According to optB88-vdW//rev-vdW-DF2, the (101) face of molybdenum disilicide (MoSi2) (space group #139) (outer planes as cut: Si/Si/Mo/Si at depths of 0.0/1.0/2.0/3.0 Å, axes: 3.2 × 3.2 × 7.9 Å) (remark: not checked against measurements) has a surface energy per unit area (at mid-range chemical potentials) of 2.65 J/m2.